Simulation summary

[GGA-PBEsol] SnSe (P-6m2): theoretical density = 6.317 g cm⁻³, average nearest-neighbor distance = 2.987 Å, unit cell dimension a = 3.931 Å, c = 3.883 Å, average distance from the Sn site to its 6 nearest neighbors = 2.987 Å [expt.: SnSe (orthorhombic distorted rock salt, Pnma): density = 6.18 g/cm³ (300 K)]
[optB88-vdW] monoclinic benzene (C6H6) (P21/c), +3% (001) biaxial strain: electron effective mass m* = 1.52 m₀
[AM05] HfNi2As2 (I4/mmm): mean atomic volume = 14 A^3/atom
[r²SCAN] Co2Cu3 (R-3m): theoretical density = 9.186 g cm⁻³, average nearest-neighbor distance = 2.465 Å, unit cell dimension a = 2.498 Å, c = 30.96 Å, average distance from the Co site to its 12 nearest neighbors = 2.490 Å
[OFR2] CdInPS (R3m): mean atomic volume = 25 A^3/atom
[GGA-PBEsol] CoPd4Ni2Ag (P4mm): density of states N(E) averaged over approximately E_F ± 0.2 eV = 1.206 states/eV per atom, near-E_F spin polarization = -69.05 %, largest atomic spin magnetic moment = 2.000 μB
[PET-OMat-S (machine-learned potential)] Hf3NiCo2 (P-3m1): lowest zone-centre optic mode frequency (negative when imaginary) = 30.22 cm⁻¹
[r²SCAN] cubic NiP2 (Pa-3): arithmetic mean of the Voigt and Reuss shear moduli = 115.2 GPa, E_Hill = 277.1 GPa, elastic tensor component C11 = 379.7 GPa, elastic tensor component C12 = 43.30 GPa, elastic tensor component C44 = 89.04 GPa, ν (Hill average) = 0.203
[GGA-PBEsol] Ru3Si2B2 (Cmmm): mean atomic volume = 11 A^3/atom
[rev-vdW-DF2] Ga5Al3TeSe7 (P3m1), -1.5% biaxial strain in the (0001) plane: mean atomic volume = 25 A^3/atom
[GGA-PBEsol] Y2MnZrS6 (R3), +1.6% (10-10) biaxial strain: largest atomic spin magnetic moment = 4.181 μB, strain energy per atom = 3.001 meV atom⁻¹, average in-plane normal stress (+ tensile, − compressive) = 1.434 GPa
[PET-OMat-S (machine-learned potential)] PAsTe3 (P21/m): mean atomic volume = 29 A^3/atom
[evGW0@r2SCAN] C14H14F2N2OZn (P-1): calculated smallest direct gap = 4.339 eV
[EAM (force field)] PtCu15 (P-6m2): mean atomic volume = 12 A^3/atom
[HSE] Na2ZnSiSe4 (I-42m), on the lattice of Na2CdSiSe4: calculated energy gap = 1.9 eV
[HISS] CmSe2 (P4/nmm): calculated energy gap = 0.0 eV
[WC] ScMnPt2 (P4/mmm), -2.4% (001) biaxial strain (remark: doubtful): strain energy per atom = 15.31 meV atom⁻¹
[PBEsol+SOC] MnCoAl (I4mm): density of states N(E) averaged over approximately E_F ± 0.2 eV = 0.987 states/eV per atom, largest atomic spin magnetic moment = 2.026 μB, largest single-atom μ_orb (magnitude) = 0.028 μB
[MS0] Mn2Pt5Co (P3m1), +3% biaxial strain in the (0001) plane: density of states N(E) averaged over approximately E_F ± 0.2 eV = 0.825 states/eV per atom, near-E_F spin polarization = 36.40 %, largest atomic spin magnetic moment = 3.994 μB
[DFT-LDA] LiAgCrO4 (I-4), +2.4% [001] uniaxial strain: strain energy per atom = 0.492 meV atom⁻¹, uniaxial tensile stress (negative in compression) = 0.509 GPa
[DFT-LDA] VZr2TaSi4 (Pmmm), at a pressure of 12 GPa: density of states N(E) averaged over approximately E_F ± 0.2 eV = 0.476 states/eV per atom
[PET-OMAD-S+D3(BJ) (machine-learned potential)] ordered Cd0.5Zn0.5S (P3m1), +2% (0001) biaxial strain: mean atomic volume = 22 A^3/atom
[GGA-PBEsol] Sc3Ti5N8 (R-3m), +2% [1-100] uniaxial strain, lateral dimensions fixed: density of states N(E) averaged over approximately E_F ± 0.4 eV = 0.355 states/eV per atom, strain energy per atom = 5.865 meV atom⁻¹, uniaxial tensile stress (negative in compression) = 9.595 GPa
[PET-MAD-S 1.6+D3(BJ) (machine-learned potential)] β-indium monoselenide (P63/mmc): mean atomic volume = 29 A^3/atom
[DFT-LDA] FeCo3 (I4/mmm): density of states N(E) averaged over approximately E_F ± 0.2 eV = 1.299 states/eV per atom, ⟨v_F⟩ = 2.665 10⁵ m/s, near-E_F spin polarization = -47.00 %, largest atomic spin magnetic moment = 2.424 μB
[evGW0@r2SCAN] SrYF5 (P4/mmm): calculated smallest direct gap = 10.66 eV
[HSE] MgCdZnSe3 (P63mc), at 1.5 GPa: unit cell dimension a = 4.151 Å, c = 20.44 Å, theoretical density = 4.780 g cm⁻³, average nearest-neighbor distance = 2.514 Å, shortest Mg–X distance (X in the first shell) = 2.539 Å, largest Mg–ligand distance in the first coordination shell = 2.559 Å
[r2SCAN+D3(BJ)] CuAs2O6 (P-1): magnetization M = 0.1 Bohr magnetons per atom
[HSE] Ca4Zr4O11 (Amm2): calculated smallest direct gap = 1.311 eV
[PET-OMat-S (machine-learned potential)] Ga6TeSSe (Cm): mean atomic volume = 23 A^3/atom
[HSE] MgHgZnSe3 (Imm2): theoretical density = 5.564 g cm⁻³, average nearest-neighbor distance = 2.544 Å, unit cell dimension a = 4.194 Å, b = 4.202 Å, c = 17.86 Å, average distance from the Se site to its 4 nearest neighbors = 2.575 Å
[GGA-PBEsol] La4AlSiNO8 (P21/c) (remark: doubtful): direction-averaged hole mass m_h (harmonic mean) = 3.074 m₀